Calculated properties

| crystal | symmetry | theory | volume [Å³ per atom] |
|---|---|---|---|
| WSe3 | P4/nmm | PBEsol | 33.5 |